First-principles data

crystal; symmetry; case; experiment; method; remark; result
Ba₂LaTaO₆; No. 148; Pb_Ta, substitution level 1/4; -; r2SCAN meta-GGA; -; substitution energy 9.79 eV
1T-HfSe2; P-3m1; -; a = 3.748, c = 6.159 Å (octahedral coordination), density = 7.46 g/cm³; r²SCAN+D3(BJ); -; "lattice constant a 3.744 Å; lattice constant c 6.199 Å; density 7.425 g/cm³; mean distance to the nearest neighbour 2.662 Å; mean distance from Hf to its 6 nearest neighbours 2.662 Å"
LaNi₂Zn₅; -; thin (010)-oriented layer, slab thickness of about 7 Å, indexed in the ordered cell, Zn atoms nearest the surface replaced with Mg; -; DFT (PBEsol); -; work function 3.23 eV
BaMn₂Bi₂; No. 139; -; -; HSE12; not the ground state; magnetic moment 1.93 μB/atom